compound, symmetry, theory, bulk modulus K [GPa]
cubic Sc6SnSiO2, #225, HSE12s, 115
trigonal K2GeSnBi2, #156, HSE, 23
In2Ga3N5, Imm2, PET-OMat-S (machine-learned potential), 142
LiNbPtZn, F-43m, DFT-LDA, 188
tetragonal BaSrZnN2, #107, GGA-PBEsol, 64
monoclinic MgRuPb2O6, #12, MACE-MPA-0 (machine-learned potential), 113
trigonal CdTiWO6, #149, GGA-PBEsol, 131
orthorhombic CuAg, #59, r2SCAN+SOC, 124